When ordered WS1.5Se0.5 (space group P21/m) is calculated with DFT (LDA), the computed minimum vertical band gap is 1.364 eV.